We ran MACE-MPA-0 (machine-learned potential) on Hf2FeCu (space group P4/mmm) and found that its shear modulus (Hill average) is 39.36 GPa, its Young's modulus (Hill average) is 106.3 GPa, its elastic constant C11 is 177.8 GPa, its elastic constant C12 is 76.90 GPa, its elastic constant C13 is 96.24 GPa and its elastic constant C33 is 177.9 GPa. When Cd2Hg2SSe3 (space group P3m1) is calculated with DFT (PBEsol), the shear modulus (Hill average) is 14.49 GPa, the Young's modulus (Hill average) is 39.85 GPa, the elastic constant C11 is 73.48 GPa, the elastic constant C12 is 46.26 GPa, the elastic constant C13 is 39.08 GPa and the elastic constant C33 is 84.44 GPa. We ran SevenNet-0 (machine-learned potential) on LaIrPdSb2 (space group P4/nmm) and found that its shear modulus (Hill average) is 12.90 GPa, its Young's modulus (Hill average) is 37.33 GPa, its elastic constant C11 is 137.6 GPa, its elastic constant C12 is 92.31 GPa, its elastic constant C13 is 112.1 GPa and its elastic constant C33 is 152.7 GPa. When Cu$_{2}$NiCo$_{3}$ (space group Amm2, #38) is calculated with EAM (force field), the shear modulus (Hill average) is 66.38 GPa, the Young's modulus (Hill average) is 175.2 GPa, the Poisson's ratio (Hill average) is 0.319, the longitudinal speed of sound in a polycrystal is 5.308 km/s, the transverse speed of sound in a polycrystal is 2.734 km/s and the elastic Debye temperature is 406.2 K. We ran PET-MAD-S 1.6 (machine-learned potential) on TaV6 (space group I4/mmm) (on the lattice of TaNb6) and found that its shear modulus (Hill average) is 19.32 GPa, its Young's modulus (Hill average) is 52.67 GPa, its elastic constant C11 is 95.17 GPa, its elastic constant C12 is 50.25 GPa, its elastic constant C13 is 47.57 GPa and its elastic constant C33 is 96.05 GPa. When NiPd$_{2}$Sn$_{2}$Co$_{3}$ (space group P$\bar{4}$m2, #115) is calculated with MACE-MPA-0 (machine-learned potential) (remark: doubtful: it relaxed to a cell whose proportions differ from the given one's by over 8%), the shear modulus (Hill average) is 38.87 GPa, the Young's modulus (Hill average) is 106.5 GPa, the elastic constant C11 is 184.0 GPa, the elastic constant C12 is 117.6 GPa, the elastic constant C13 is 126.3 GPa and the elastic constant C33 is 141.1 GPa. We ran EAM (force field) on Al$_{5}$Ni$_{2}$Ti (space group P2/m, #10) and found that its shear modulus (Hill average) is 38.81 GPa, its Young's modulus (Hill average) is 100.4 GPa, its Poisson's ratio (Hill average) is 0.293, its longitudinal speed of sound in a polycrystal is 5.732 km/s, its transverse speed of sound in a polycrystal is 3.102 km/s and its elastic Debye temperature is 413.8 K. When pyrite-type SiO$_{2}$ is calculated with AM05, the shear modulus (Hill average) is 228.8 GPa, the Young's modulus (Hill average) is 557.9 GPa, the elastic constant C11 is 662.7 GPa, the elastic constant C12 is 165.0 GPa and the elastic constant C44 is 216.4 GPa. As measured, SiO2 (amorphous, fused quartz) has a shear modulus of 31 GPa (293 K). As measured, SiO2 (amorphous, fused silica) has a Young's modulus of 72 GPa (fibre).